Simulation summary

Formula; Space group; Case; Functional; Remark; Result
AgPd3Hf2; P4mm; neutral Hf_Pd center (next to 1 Ag, 5 Hf and 4 Pd), 24-atom cell, from the pure elements; r2SCAN; -; formation energy 2.71 eV
NbRu3Ge2; P4/mmm; neutral Ru vacancy (13-fold site), 24-atom cell, from the pure elements; PET-OMAD-S (machine-learned potential); -; formation energy 1.66 eV
Ga2Si2O7; P21/c; Pb_Ga center, 1 in 8; r2SCAN; -; substitution energy 3.63 eV
In2Ga4Te5Se; -; Sb substituting for Te (site 3 of 5) in a sheet, 1 in 15; HSE06; doubtful; ionization energy 5.64 eV
Co4Mn8Si3Ge; P-43m; -; PBEsol; -; calculated electronic band gap 0.00 eV
Ga8Se5S3; P3m1; neutral Se vacancy (site 2 of 5), 48-atom cell, from the pure elements; r²SCAN+D3(BJ); -; formation energy 3.02 eV
TaSSe; R3m; -; rev-vdW-DF2; -; mean atomic volume 20.7 Å³ per atom
AlWNb6; Pm-3; -; r²SCAN+SOC; -; density of states within about 0.4 eV of the Fermi energy 0.801 states/eV per atom
BeCN2; I-42d; B_Be center, 1 in 12; HISS; -; "calculated maximum gap around the Fermi energy 4.674 eV; calculated energy gap between occupied and unoccupied states 0.179 eV; total spin magnetic moment of the cell 1 μB; maximum spin magnetic moment on a single atom 0.079 μB"
InAg2Au; I-4m2; -; HSE06; -; "density of states within about 0.2 eV of the Fermi energy 0.242 states/eV per atom; average Fermi velocity 15.25 10⁵ m/s"
MoW6Ta; P4/mmm; Hf_Ta center, 1 in 4; AM05; -; density of states within about 0.4 eV of the Fermi energy 0.420 states/eV per atom
AgCuCs2O2; Fmmm; -; MACE-MPA-0 (machine-learned potential); -; mean atomic volume 26.9 Å³ per atom
In4NP3; P3m1; neutral V_P center (site 3 of 3), 32-atom cell; PBEsol+D3(BJ); -; calculated energy gap between occupied and unoccupied states 0.000 eV
Cu3Au-type Cu3Pt; -; As_Cu center, 1 in 24; PET-OMAD-S (machine-learned potential); -; substitution energy -0.12 eV
Al2La2Se; R-3m; (10-11)-oriented surface, 14.9 Å film; PBEsol; -; surface energy γ 1.24 J m-2
Sn4Ni2Pt; R-3m; -; PBEsol; -; enthalpy of formation -0.37 eV per atom
VCa3N3; Cmcm; (001)-oriented surface, 7.5 Å film; r2SCAN; -; conduction band minimum below the vacuum level 2.82 eV
BaSnTi2O6; P4mm; -; CAM-B3LYP; doubtful: it relaxed to a cell whose proportions differ from the given one's by over 8%; "calculated maximum gap around the Fermi energy 5.201 eV; calculated energy gap between occupied and unoccupied states 5.201 eV"
K3AgAu2As2; C2/m; -; HSE06; -; compression modulus 24 GPa
GaNi14W; P4/mmm; neutral V_Ni center (site 2 of 5), 32-atom cell, from the pure elements; r2SCAN; -; formation energy 1.19 eV
MoNb; Pm-3m; (110)-oriented surface, 11.3 Å film; r2SCAN; -; surface energy γ 2.73 J m-2
Ga4InAsSb4; Cm; neutral V_Ga center (site 2 of 4), 30-atom cell; SCAN+rVV10; doubtful; "total spin magnetic moment of the cell 0.250 μB; maximum spin magnetic moment on a single atom 0.029 μB"
Sc4Y5Mg; P4/mmm; (101)-oriented surface, 10.2 Å film; SG4; -; work function Φ 3.12 eV
HfAu; P4/nmm; (001)-oriented surface, 18.8 Å film; rMS-RPBEl; doubtful: it includes the strain energy of another functional's geometry; surface energy γ 2.35 J m-2